First-principles data

Formula	Case	Method	Remark	Vacuum level shift relative to the unmodified surface, referenced to the electrostatic potential deep in the slab [eV]
tetragonal SrTiO₃(001) with a TiO₂ top layer, initially bare, after 2.5 HBr per nm² are adsorbed	cell area 1.21 nm²	r2SCAN+rVV10	a rebuilt layer, which a real surface needn't reach	1.08
HBr-adsorbed GaN(101̄0) (surface density 9.1 HBr nm⁻², no preadsorbed species)	cell area 0.99 nm²	rev-vdW-DF2//r2SCAN+rVV10	a rebuilt layer, which a real surface needn't reach	1.58